Calculated properties

rhombohedral BN₂Sc (space group R3m) by PET-OMAD-S (machine-learned potential) → formation energy -0.80 eV/atom
trigonal ordered InSe₀.₇₅S₀.₂₅ (space group P3̄m1), P3̄m1 atomic arrangement with 0% mixed pairs by r2SCAN+D3(BJ) → formation energy -0.68 eV/atom
monoclinic Al₆CoCu₄Rh (space group P2/m) by DFT-LDA (remark: doubtful: it includes the strain energy of another functional's geometry) → formation energy -0.30 eV/atom
rhombohedral Cd₂Li₂NP (space group R3m) by DFT (PBEsol) → formation energy -0.18 eV/atom
BaSrRu2O6 (space group Imm2) by DFT (PBEsol) → formation energy -1.86 eV/atom
orthorhombic BC₂N (space group P222₁) by SevenNet-0 (machine-learned potential) → formation energy -0.19 eV/atom
tetragonal ClIn₃O₄ (space group P4/mmm) by SCAN (remark: doubtful: it includes the strain energy of another functional's geometry) → formation energy -1.43 eV/atom
corundum-type Mg₄O₉Ta₂ by MACE-MPA-0 (machine-learned potential) → formation energy -2.99 eV/atom
RuIrNiSi6 (space group P3m1) by DFT (PBE) → formation energy -0.38 eV/atom
Sn2Bi2Te5 (space group R3m) by DFT (PBE) (remark: doubtful: it includes the strain energy of another functional's geometry) → formation energy -0.24 eV/atom
γ-InSe (space group R3m) by PET-MAD-S 1.6 (machine-learned potential) (remark: doubtful: it includes the strain energy of another functional's geometry) → formation energy -0.68 eV/atom; vs experiment: formation enthalpy = -118 kJ/mol (rhombohedral, 298 K)
hexagonal In₃Sr (space group P6₃/mmc) by PET-MAD-S 1.6 (machine-learned potential) → formation energy -0.44 eV/atom
monoclinic F₃LiOV (space group P2₁) by PBE+U → formation energy -3.00 eV/atom
CaMn2Te3 (space group P-3m1) by DFT (r2SCAN) (remark: not the ground state) → formation energy -0.95 eV/atom
trigonal Al₃AsP₂ (space group P3m1) by PBEsol+D3 → formation energy -0.52 eV/atom
Ni6HgSn (space group R-3m) by SevenNet-l3i5 (machine-learned potential) → formation energy 0.04 eV/atom